| compound | system | theory | remark | smallest interatomic distance between non-bonded adsorbate F and surface In atoms [Å] | largest change in S–F bond distance upon adsorption [Å] |
|---|---|---|---|---|---|
| SF6 adsorbed on bare In0.5Ga0.5As(110) | coverage 0.69 per nm², intact | r2SCAN+rVV10 | the alloy is an ordered stand-in; at best metastable, as a reacted form is lower in r2SCAN+rVV10 | 2.83 | 0.024 |